Simulation summary

amorphous SiO2 with 4.1 OH per nm², bis(ethylbenzene)molybdenum adsorbed on a full inhibitor layer of (dimethylamino)trimethylsilane (bound by SiMe3(NMe2) + H* → SiC3H9* + C2H7N; 2.8 per nm²), 1.45 nm² cell, gas at 10 Pa | transition-state theory on r2SCAN+rVV10 (remark: not checked against measurements; one patch of a glass that a learned potential made; the slab has a lower form; with estimated vibrations) | log10 of the fractional coverage of physisorbed or chemisorbed intact molecules in equilibrium with the gas at 250 °C, not counting reactions -8.5